Calculated properties

Sb2S3 [C2/m], Bi substituting for S (3-fold site), 1 in 18 | PBE+D3(BJ) | substitutional energy 1.35 eV
TaW$_{3}$C$_{4}$ [Pmm2], O$_{C}$ (next to 2 Ta and 4 W), substituted fraction x = 1/16 | GGA-PBEsol | substitutional energy -3.19 eV